First-principles data

| crystal | system | theory | remark | ΔE vs. N(ads) [eV] |
|---|---|---|---|---|
| interstitial N in the Ru(0001) subsurface | weakest-bound N at 10.5 atoms/nm² (6/cell), most stable subsurface site at depth ≤ 2.15 Å, others still adsorbed | RPBE on rescaled rev-vdW-DF2 geometries | the same calculation in rev-vdW-DF2 missed its lab check on pure metals; reference state: metastable, as a structure with two adatoms bonded lies lower | 0.56 |